First-principles data

At the detailed balance with unit sticking on r²SCAN+rVV10//rev-vdW-DF2 level, CH3C(CH3)O adsorbate on Al-terminated γ-TiAl (110) (remark: the same calculation in rev-vdW-DF2 missed its lab check on binding energies; the slab's lower magnetic state isn't used) shows a log10 of the desorption rate constant in s⁻¹ (200 °C) of 2.1, a log10 of the desorption rate constant in s⁻¹ (300 °C) of 5.0 and a log10 of the desorption rate constant in s⁻¹ (400 °C) of 7.0.

At the harmonic transition-state theory on rev-vdW-DF2 level, the reaction CH4* → CH3* + H* on Ni/Si-terminated NiSi(111) (remark: this method missed its lab check on barriers) shows a log10 of the forward rate constant in s⁻¹ (200 °C) of -1.1, a log10 of the forward rate constant in s⁻¹ (300 °C) of 0.9, a log10 of the forward rate constant in s⁻¹ (400 °C) of 2.3, a log10 of the backward rate constant in s⁻¹ (300 °C, per site at unit coverages) of -5.1 and a log10 of the reaction probability per collision from the gas (300 °C) of -10.4.